First-principles data

formula, system, theory, remark, "log10 of the forward prefactor in s⁻¹ at 250 °C, with the adsorbed state as the initial state", log10 of the rate constant from the adsorbed state in s⁻¹ at 250 °C
methylated a-SiO2 (SiOCH model) with 2.8 Si-CH3 and 1.4 OH per nm², "reaction O-[C5H15N2Si]* + Ru(EtCp)2 → O-Ru(EtCp)* + [C5H15N2Si]EtCp (Ru(EtCp)2 = bis(ethylcyclopentadienyl)ruthenium) at a full inhibitor layer of tris(dimethylamino)(methyl)silane (bound by SiMe(NMe2)3 + H* → SiC5H15N2* + C2H7N; 0.7 per nm²), 1.45 nm² periodic slab, gas held at 10 Pa", transition-state theory on r2SCAN+rVV10, "not checked against measurements; from a constrained structure, not a true saddle; one patch of a glass that a learned potential made; the slab may have a lower form; with estimated vibrations", 13.2, -26.6